Simulation summary

formula & case & functional & remark & hafnium 4f7/2 core-electron binding energy shift (ΔCEBE) from the same level in the substrate [eV] \\
\hline
hydroxylated monoclinic HfO2(-111), with 2.3 terminal OH and 2.3 bridging OH per nm² & surface Hf atom (bonded to 6 O, and to F of the adsorbate; 1.6 Å below the adsorbate-free surface's top heavy atom; one of 2 alike) beside intact adsorbed ClF3, coverage 0.76 per nm² & PBEsol ΔSCF on r2SCAN+rVV10 geometries & its lab check passed, but had no case like this; partly dissociated, with a bond stretched by over 18%; at best metastable, as a reacted form is lower; less sure for a transition metal in a compound & 0.23 \\